Compound & Case & Method & Remark & Result \\
\hline
V_O in TiN(001)/m-HfO$_{2}$(010)/TiN(001) with 7.5×10¹⁴ cm⁻² extra O & 4.5 Å from the electrode's outer plane at interface 2, in the monoclinic HfO2, at a site bonded to 4 Hf, 9.4×10¹³ per cm² & HSE06 & one site in one model & defect-to-electrode electron transfer (Bader charge analysis) 0.77; shortest distance across the vacancy, Hf-Hf 3.64 angstrom \\
Al on Ta's site in a stack of amorphous Ta2O5 between TiN(001) electrodes with 5.2 more O per nm² & 2.8 Å from the electrode's outer plane at interface 1, at a site bonded to 1 N + 6 O, 8.6×10¹³ per cm² & PBEsol & one site in one model & defect-to-electrode electron transfer (Bader charge analysis) -0.64; charge state of the Al atom by Bader charge partitioning 2.54 e \\